Simulation summary

DFT (r2SCAN) predicts that RhIrP (F-43m) (slab: large) (remark: +0.71 eV and +0.90 eV on other faces) has an adsorption energy of H less that of S by r2SCAN of 1.72 eV.

DFT (r2SCAN) predicts that YPt6O8 (Pm-3) (slab: large) (remark: +0.62 eV and −0.62 eV on other faces) has an adsorption energy of H less that of S by r2SCAN of 0.30 eV.

DFT (r2SCAN) gives Pd2PtB (Pnma) (remark: +1.06 eV and +0.64 eV on other faces) an adsorption energy of H less that of S by r2SCAN of 1.22 eV.

DFT (r2SCAN) predicts that Cu8Sn (I4/mmm) (slab: large) (remark: +1.03 eV on another face) has an adsorption energy of H less that of S by r2SCAN of 1.82 eV.